Simulation summary

formula, symmetry, functional, result
Rb2YBiS4, P2/c, hybrid DFT (HSE06), calculated direct band gap 3.43 eV
Cs2Cu2HfTe4, C222, hybrid DFT (HSE06), calculated direct band gap 2.47 eV
ordered CsMo3Te1.5S1.5, P-62m, hybrid DFT (HSE06), calculated direct band gap 0.08 eV
CsAuO, I4/mmm, hybrid DFT (HSE06), calculated direct band gap 2.47 eV
pyrite-type osmium diselenide, -, HSE06+D3, calculated direct band gap 0.91 eV; ρ 11.39 g cm⁻³
RbAlSe2, I-42d, hybrid DFT (HSE06), calculated direct band gap 3.71 eV
K2BeSiS4, C2, hybrid DFT (HSE06), calculated direct band gap 4.61 eV
rubidium tetrachlorochromate(II), Cmce, r2SCAN+U+rVV10, calculated direct band gap 1.34 eV
RbRe3Br10, C2/m, hybrid DFT (HSE06), calculated direct band gap 1.53 eV; calculated band gap with SOC 1.51 eV
Bi2Mn2Te5, P-3m1, DFT (r2SCAN), calculated direct band gap 1.42 eV
Cs2KP, P63/mmc, hybrid DFT (HSE06), calculated direct band gap 1.02 eV
SrZnB2O5, C2, hybrid DFT (HSE06), calculated direct band gap 6.05 eV
RbLiMgI4, I-4, hybrid DFT (HSE06), calculated direct band gap 5.04 eV
Bi2InS4Cl, C2/m, hybrid DFT (HSE06), calculated direct band gap 2.41 eV
RbAgO2, Cmcm, hybrid DFT (HSE06), calculated direct band gap 3.15 eV
GeNBr, P2_1, r2SCAN+rVV10, calculated direct band gap 2.82 eV
Rb2Te2, P-62m, hybrid DFT (HSE06), calculated direct band gap 1.73 eV
BaCuVSe4, I-4, r2SCAN+rVV10, calculated direct band gap 1.26 eV
AgAsH4S4, C2, hybrid DFT (HSE06), calculated direct band gap 2.65 eV
HgAuSBr, P2_1/m, DFT (r2SCAN), calculated direct band gap 2.88 eV
Tl2TeBr2Cl4, I4/m, hybrid DFT (HSE06), calculated direct band gap 3.22 eV
CsLiWBr6, Pmmm, r2SCAN+rVV10, calculated direct band gap 0.46 eV
cesium calcium iodide, P6_3/mmc, r2SCAN+rVV10, calculated direct band gap 3.93 eV
CsK2Ag3Sb2, R-3m, hybrid DFT (HSE06), calculated direct band gap 1.70 eV